Computed values

Formula & Theory & Distance to the nearest Ru atom (at its lowest site) [Å] & Height above the clean surface's outermost atom (at its lowest site) [Å] & Bader charge (at its lowest site) [e] & Magnitude of its Hirshfeld spin moment (at its lowest site) [μB] \\
\hline
a single Mn adatom on bare RuAl(110) & rev-vdW-DF2 & 2.40 & 1.87 & 0.33 & 3.98 \\